Computed values

At the vdW-DF-C09 level, TaWMo2N4 (space group P3m1) (+1% uniaxial strain along [0001]) shows a density of states within about 0.4 eV of the Fermi level of 0.416 states/eV per atom.
According to PBEsol, Cu₇Co₂Fe₃ (space group P4̄m2, No. 115) (pressure: 4 GPa) has a density of states within about 0.4 eV of the Fermi level of 0.874 states/eV per atom, a spin polarisation near the Fermi level of -62.01 % and a largest spin moment on one atom of 2.562 μB.
According to r2SCAN+rVV10, NbTa₂C₃ (space group P6̄m2, No. 187) has a density of states within about 0.4 eV of the Fermi level of 0.424 states/eV per atom.
At the PBEsol level, Co₆PtFe (space group Cmcm, No. 63) shows a density of states within about 0.4 eV of the Fermi level of 1.182 states/eV per atom, a spin polarisation near the Fermi level of -51.93 % and a largest spin moment on one atom of 2.588 μB.
At the PBEsol level, TaWO4 (space group P-421m) shows a density of states within about 0.4 eV of the Fermi level of 0.377 states/eV per atom.
At the LDA level, W₃TaS₂Se₆ (space group Pm, No. 6) (-1.5% uniaxial strain parallel to [001]) shows a density of states within about 0.4 eV of the Fermi level of 0.258 states/eV per atom, an energy relative to the unstrained cell of 1.234 meV/atom and a uniaxial stress, positive in tension of -1.447 GPa.
According to LDA, Zr₃CN₂ (space group C2/m, No. 12) (fixed Ti₃CN₂ cell) has a density of states within about 0.4 eV of the Fermi level of 0.230 states/eV per atom.
According to LDA, Re₃WO₁₂ (space group Pmm2, No. 25) (remark: doubtful) has a density of states within about 0.4 eV of the Fermi level of 0.312 states/eV per atom.
According to PBE, skutterudite Ru₄LaP₁₂ ((001) plane strained biaxially by -0.5%) (remark: doubtful) has a density of states within about 0.4 eV of the Fermi level of 0.183 states/eV per atom.
At the PBEsol level, Ti5NbC3N3 (space group Cm) (-2.4% uniaxial strain along [100], other dimensions held) shows a density of states within about 0.4 eV of the Fermi level of 0.324 states/eV per atom, an energy relative to the unstrained cell of 10.05 meV/atom and a uniaxial stress, positive in tension of -13.50 GPa.
According to PBEsol, Re₃WB₈ (space group Imm2, No. 44) (+2.4% biaxial (001) strain at constant perpendicular cell length) has a density of states within about 0.4 eV of the Fermi level of 0.272 states/eV per atom and a mean in-plane stress, positive in tension of 20.43 GPa.
At the PBEsol level, Ni₃Pt₂CoSi₆ (space group P4mm, No. 99) shows a density of states within about 0.4 eV of the Fermi level of 0.297 states/eV per atom, a shear modulus (Hill average) of 72.04 GPa, a Young's modulus (Hill average) of 192.7 GPa, an elastic constant C11 of 220.4 GPa, an elastic constant C12 of 196.0 GPa and an elastic constant C13 of 138.6 GPa.